Calculated properties

## monoclinic V₅C₂ in #15
r²SCAN results
elastic stiffness constant C44: 142 GPa
elastic stiffness constant C55: 114 GPa
elastic stiffness constant C66: 96.4 GPa
elastic stiffness constant C15: 3.6 GPa
elastic stiffness constant C25: 14.9 GPa
elastic stiffness constant C35: -9.2 GPa

## rhombohedral Pd₃NiAs₈ in #148
r²SCAN results
elastic stiffness constant C15: 3.2 GPa